Computed values

BEEF-vdW on rescaled rev-vdW-DF2 geometries run on B in place of one Si atom in the top plane of the Si-terminated C49-TiSi2(021) surface, axes a < c < b (remark: the same calculation in rev-vdW-DF2 missed its lab check on pure metals; the real surface would probably be partly covered by its own adatoms) finished: energy change on replacing one silicon atom with boron drawn from gaseous BH₃ less 3/2 H₂, the removed atom going to solid silicon = 0.14 eV, impurity segregation energy, E(this site) − E(same site type 5.4 Å deep) = 0.52 eV
RPBE on rescaled rev-vdW-DF2 geometries run on N in place of one Ir atom in the top plane of the Ir(100) surface, N relaxes off the site (remark: the same calculation in rev-vdW-DF2 missed its lab check on pure metals; the real surface reconstructs, unlike this one) finished: energy change on replacing one iridium atom with nitrogen drawn from gaseous NH₃ less 3/2 H₂, the removed atom going to solid iridium = 1.38 eV, impurity segregation energy, E(this site) − E(same site type 3.8 Å deep) = -3.54 eV
BEEF-vdW on rescaled rev-vdW-DF2 geometries run on P substituting for one Al atom in the outermost atomic layer of Al-terminated RuAl(100) (remark: the same calculation in rev-vdW-DF2 missed its lab check on pure metals) finished: energy change on replacing one aluminum atom with phosphorus drawn from gaseous PH₃ less 3/2 H₂, the removed atom going to solid aluminum = -0.22 eV, impurity segregation energy, E(this site) − E(same site type 5.8 Å deep) = -0.03 eV
r2SCAN+rVV10 on rescaled rev-vdW-DF2 geometries run on single H-for-Al substitution 2.5 Å under the mixed Al–Sc termination of Al₃Sc(111), H sits at the side of the vacancy, whose formation is included (remark: the same calculation in rev-vdW-DF2 missed its lab check on pure metals; metastable, as the impurity lies lower away from the site) finished: substitution energy (H taken from gaseous ½ H2, Al returned to solid Al) = 1.62 eV, impurity segregation energy, E(this site) − E(same site type 4.9 Å deep) = -0.06 eV
RPBE on rescaled rev-vdW-DF2 geometries run on single S dopant replacing a host atom 4.4 Å under the W(110) surface (remark: the same calculation in rev-vdW-DF2 missed its lab check on pure metals) finished: S-for-W substitutional energy with μ(S) = E(H₂S, gas) − E(H₂, gas) and μ(W) = E(solid W) per atom = 2.79 eV
r2SCAN+rVV10 on rescaled rev-vdW-DF2 geometries run on single Ge dopant replacing a host atom 2.1 Å under the Ru(0001) surface (remark: the same calculation in rev-vdW-DF2 missed its lab check on pure metals) finished: substitution energy of Ge for Ru relative to bulk Ge and bulk Ru = 0.05 eV, impurity segregation energy, E(this site) − E(same site type 4.2 Å deep) = -0.18 eV
BEEF-vdW on rescaled rev-vdW-DF2 geometries run on W substituting for one Si atom at a depth of 0.4 Å in Si-terminated ZrSi₂(021), axes c < a < b, W relaxes off the site (remark: the same calculation in rev-vdW-DF2 missed its lab check on pure metals; a host atom moved far off its site) finished: substitution energy of W for Si relative to bulk W and bulk Si = 2.04 eV, impurity segregation energy, E(this site) − E(same site type 5.3 Å deep) = -1.12 eV
RPBE on rescaled rev-vdW-DF2 geometries run on Mo in place of one Ta atom 2.2 Å below the Ta(110) surface (remark: the same calculation in rev-vdW-DF2 missed its lab check on pure metals) finished: substitution energy of Mo for Ta relative to bulk Mo and bulk Ta = -0.30 eV, impurity segregation energy, E(this site) − E(same site type 4.6 Å deep) = 0.06 eV
BEEF-vdW on rescaled rev-vdW-DF2 geometries run on substitutional Cu at the Ir site 2.3 Å below the Al/Ir-terminated IrAl(110) surface (remark: the same calculation in rev-vdW-DF2 missed its lab check on pure metals) finished: substitution energy of Cu for Ir relative to bulk Cu and bulk Ir = 1.16 eV, impurity segregation energy, E(this site) − E(same site type 4.4 Å deep) = -0.39 eV
RPBE on rescaled rev-vdW-DF2 geometries run on Ru substituting for one Pd atom in the first layer of the Pd(100) surface (remark: the same calculation in rev-vdW-DF2 missed its lab check on pure metals; magnetic, but relaxed without spin) finished: substitution energy of Ru for Pd relative to bulk Ru and bulk Pd = 1.09 eV, impurity segregation energy, E(this site) − E(same site type 3.9 Å deep) = 0.60 eV
RPBE on rescaled rev-vdW-DF2 geometries run on B substituting for one Si atom at a depth of 2.5 Å in Si-terminated tetragonal WSi₂(112) (remark: the same calculation in rev-vdW-DF2 missed its lab check on pure metals) finished: energy change on replacing one silicon atom with boron drawn from gaseous BH₃ less 3/2 H₂, the removed atom going to solid silicon = 0.15 eV, impurity segregation energy, E(this site) − E(same site type 4.4 Å deep) = -0.70 eV
r2SCAN+rVV10 on rescaled rev-vdW-DF2 geometries run on single Cu dopant replacing a host atom 4.7 Å under the Al(111) surface (remark: the same calculation in rev-vdW-DF2 missed its lab check on pure metals) finished: substitution energy of Cu for Al relative to bulk Cu and bulk Al = -0.01 eV
r2SCAN+rVV10 on rescaled rev-vdW-DF2 geometries run on single Br-for-Mo substitution 3.1 Å under the terminating Si plane of tetragonal MoSi₂(112), optimized geometry has Br off its nominal site (remark: the same calculation in rev-vdW-DF2 missed its lab check on pure metals; metastable, as a structure with a displaced host atom lies over 1 eV lower) finished: substitution energy ΔE_sub (Br source: HBr gas minus 0.5 H₂, Mo sink: solid Mo) = 6.77 eV
r2SCAN+rVV10 on rescaled rev-vdW-DF2 geometries run on N in place of one Pt atom 4.0 Å below the Si-terminated PtSi(011) surface, axes b < a < c, N relaxes off the site (remark: the same calculation in rev-vdW-DF2 missed its lab check on pure metals) finished: energy change on replacing one platinum atom with nitrogen drawn from gaseous NH₃ less 3/2 H₂, the removed atom going to solid platinum = 2.23 eV
RPBE on rescaled rev-vdW-DF2 geometries run on B in place of one Al atom 1.1 Å below the Al-terminated Al3Ti(110) surface, B relaxes off the site (remark: the same calculation in rev-vdW-DF2 missed its lab check on pure metals) finished: energy change on replacing one aluminum atom with boron drawn from gaseous BH₃ less 3/2 H₂, the removed atom going to solid aluminum = 1.26 eV, impurity segregation energy, E(this site) − E(same site type 4.0 Å deep) = 0.62 eV
rev-vdW-DF2 run on one Cu solute atom at a substitutional site 4.0 Å under the FM Ni(111) surface (remark: this method missed its lab check on pure metals) finished: incorporation energy of Cu in place of Ni with respect to crystalline Cu and ferromagnetic crystalline Ni = 0.19 eV
rev-vdW-DF2 run on single P dopant replacing a host atom 5.4 Å under the Cu(100) surface (remark: this method missed its lab check on pure metals) finished: energy change on replacing one copper atom with phosphorus drawn from gaseous PH₃ less 3/2 H₂, the removed atom going to solid copper = -0.22 eV
BEEF-vdW on rescaled rev-vdW-DF2 geometries run on O substituting for one Si atom at a depth of 3.2 Å in Si-terminated Mo₃Si(110), optimized geometry has O off its nominal site (remark: the same calculation in rev-vdW-DF2 missed its lab check on pure metals) finished: O-for-Si substitutional energy with μ(O) = E(H₂O, gas) − E(H₂, gas) and μ(Si) = E(solid Si) per atom = 4.14 eV
rev-vdW-DF2 run on molybdenum incorporated at one aluminum lattice site in the surface plane of Al-terminated gamma-phase TiAl(110), Miller indices in the 4-atom cell setting (remark: this method missed its lab check on pure metals) finished: substitution energy of Mo for Al relative to bulk Mo and bulk Al = 1.54 eV, impurity segregation energy, E(this site) − E(same site type 5.5 Å deep) = 0.85 eV
RPBE on rescaled rev-vdW-DF2 geometries run on single Cu dopant replacing a host atom 2.2 Å under the Nb(110) surface (remark: the same calculation in rev-vdW-DF2 missed its lab check on pure metals) finished: substitution energy of Cu for Nb relative to bulk Cu and bulk Nb = 0.75 eV, impurity segregation energy, E(this site) − E(same site type 4.6 Å deep) = 0.37 eV
RPBE on rescaled rev-vdW-DF2 geometries run on substitutional Al (Ru site, 0.2 Å deep) in Ru/Si-terminated RuSi(110) (CsCl prototype) (remark: the same calculation in rev-vdW-DF2 missed its lab check on pure metals) finished: substitution energy of Al for Ru relative to bulk Al and bulk Ru = 0.95 eV, impurity segregation energy, E(this site) − E(same site type 4.2 Å deep) = -1.31 eV
RPBE on rescaled rev-vdW-DF2 geometries run on N in place of one Mo atom 4.4 Å below the Mo(110) surface, N relaxes off the site (remark: the same calculation in rev-vdW-DF2 missed its lab check on pure metals) finished: energy change on replacing one molybdenum atom with nitrogen drawn from gaseous NH₃ less 3/2 H₂, the removed atom going to solid molybdenum = 2.67 eV
RPBE on r2SCAN geometries run on amorphous TiN with one Ti atom replaced by Zr, averaged over sites (remark: not checked against measurements; a learned potential made the glass) finished: ΔE_sub, reference: bulk Zr, bulk Ti = -0.03 eV
DFT-r2SCAN run on Cu on Ni's site in amorphous Zr61Ni39, mean over sites (remark: not checked against measurements; a learned potential made the glass; only 2 sites gave a value) finished: ΔE_sub, reference: bulk Cu, bulk Ni = 0.44 eV
rev-vdW-DF2 run on Sb substituting for one Si atom at a depth of 4.5 Å in Si-terminated CoSi₂(111) (remark: this method missed its lab check on pure metals; the thin clean slab is slightly more stable with its upper planes slid) finished: energy change on replacing one silicon atom with antimony drawn from gaseous SbH₃ less 3/2 H₂, the removed atom going to solid silicon = 0.25 eV, impurity segregation energy, E(this site) − E(same site type 6.1 Å deep) = 0.01 eV
RPBE on rescaled rev-vdW-DF2 geometries run on substitutional Rh at the Ni site 2.1 Å below the Al/Ni-terminated NiAl(110) surface (remark: the same calculation in rev-vdW-DF2 missed its lab check on pure metals) finished: incorporation energy of Rh in place of Ni with respect to crystalline Rh and ferromagnetic crystalline Ni = -0.65 eV, impurity segregation energy, E(this site) − E(same site type 4.2 Å deep) = 0.01 eV
rev-vdW-DF2 run on Hf_Ir in IrSi(011) (Si-terminated, site depth 0.6 Å), indexed with b < a < c, Hf off-site after relaxation (remark: this method missed its lab check on pure metals) finished: substitution energy of Hf for Ir relative to bulk Hf and bulk Ir = 0.15 eV
RPBE on r2SCAN geometries run on P on Ta's site in amorphous TaN, mean over sites (remark: not checked against measurements; a learned potential made the glass) finished: ΔE_sub, reference: bulk P, bulk Ta = 2.41 eV
rev-vdW-DF2 run on substitutional Ni at the Rh site 2.3 Å below the Al/Rh-terminated RhAl(110) surface (remark: this method missed its lab check on pure metals) finished: energy change on replacing one Rh with Ni (solid Rh and ferromagnetic solid Ni reservoirs) = 0.88 eV, impurity segregation energy, E(this site) − E(same site type 4.3 Å deep) = -0.20 eV
r2SCAN+rVV10 on rescaled rev-vdW-DF2 geometries run on W in place of one Ni atom 0.7 Å below the Ni-terminated δ-Ni2Si(100) surface, axes b < a < c (remark: the same calculation in rev-vdW-DF2 missed its lab check on pure metals; the clean slab may be magnetic) finished: incorporation energy of W in place of Ni with respect to crystalline W and ferromagnetic crystalline Ni = 2.32 eV
DFT-r2SCAN run on amorphous TiN with one Ti atom replaced by In, averaged over sites (remark: not checked against measurements; a learned potential made the glass) finished: ΔE_sub, reference: bulk In, bulk Ti = 4.20 eV
RPBE on rescaled rev-vdW-DF2 geometries run on Hf_Ta in TaSi₂(10-12) (Si-terminated, site depth 3.3 Å) (remark: the same calculation in rev-vdW-DF2 missed its lab check on pure metals) finished: substitution energy of Hf for Ta relative to bulk Hf and bulk Ta = 0.00 eV, impurity segregation energy, E(this site) − E(same site type 4.2 Å deep) = -0.07 eV